Computed values

DFT-r2SCAN predicts that monoclinic Au6RhSc2 in C2/m, #12 has a formation energy from the elements of -0.6 eV atom⁻¹.
r2SCAN+rVV10 gives tetragonal Ag2BaCl8 in I422, #97 a formation energy from the elements of -1.1 eV atom⁻¹.
DFT-r2SCAN predicts that orthorhombic Ag2Mg3Ba3 in Pnma, #62 has a formation energy from the elements of -0.1 eV atom⁻¹.
r2SCAN+rVV10 gives monoclinic C11H12O2S2 in P2_1, #4 a formation energy from the elements of -0.1 eV atom⁻¹.
r2SCAN+U+rVV10 gives orthorhombic MnRb2Br2Cl2 in Immm, #71 a formation energy from the elements of -1.8 eV atom⁻¹.
r2SCAN+rVV10 gives C17H15BrO in C2 a formation energy from the elements of 0.0 eV atom⁻¹.
DFT-r2SCAN gives hexagonal Co11Dy3B4 in P6/mmm, #191 a formation energy from the elements of -0.3 eV atom⁻¹.
r2SCAN+rVV10 predicts that monoclinic (NH4)3P3O6N3H3·H2O in P2_1, #4 has a formation energy from the elements of -1.0 eV atom⁻¹.
DFT-r2SCAN predicts that rhombohedral Rh3PtNa3O8 in R-3m, #166 has a formation energy from the elements of -1.2 eV atom⁻¹.
DFT-r2SCAN gives tetragonal Mo2ScY in P4mm, #99 a formation energy from the elements of 0.1 eV atom⁻¹.
DFT-r2SCAN gives MgIn4Sn in P-6m2 a formation energy from the elements of 0.0 eV atom⁻¹.
DFT-r2SCAN gives La7Ni2Te2 in Imm2 a formation energy from the elements of -0.7 eV atom⁻¹.
DFT-r2SCAN predicts that schreibersite (NiFe2P) has a formation energy from the elements of -0.3 eV atom⁻¹.
DFT-r2SCAN predicts that orthorhombic Cu5Sc6Si in Cmmm, #65 has a formation energy from the elements of -0.4 eV atom⁻¹.
r2SCAN+U predicts that cubic FeCu5O8 in F-43m, #216 has a formation energy from the elements of -0.9 eV atom⁻¹.
DFT-r2SCAN gives ScMg2Rh3 in P-3m1 a formation energy from the elements of -0.7 eV atom⁻¹.
DFT-r2SCAN gives triclinic IrCuAc2O8 in P-1, #2 a formation energy from the elements of -1.9 eV atom⁻¹.
r2SCAN+rVV10 predicts that monoclinic Bi4Y2LaCa in P2/m, #10 has a formation energy from the elements of -1.1 eV atom⁻¹.
DFT-r2SCAN predicts that tetragonal InPt2AcLi in I-4m2, #119 has a formation energy from the elements of -1.0 eV atom⁻¹.
DFT-r2SCAN predicts that orthorhombic MoUC2 in Pnma, #62 has a formation energy from the elements of -0.4 eV atom⁻¹.
DFT-r2SCAN gives VCr3Pt12 in P4/mmm a formation energy from the elements of -0.4 eV atom⁻¹.
r2SCAN+rVV10 gives NaLi2CeBi2 in P-3m1 a formation energy from the elements of -0.8 eV atom⁻¹.
r2SCAN+rVV10 predicts that orthorhombic NbOF3 in Immm, #71 has a formation energy from the elements of -3.2 eV atom⁻¹.
r2SCAN+rVV10 predicts that orthorhombic TlKTe in Pnma, #62 has a formation energy from the elements of -0.8 eV atom⁻¹.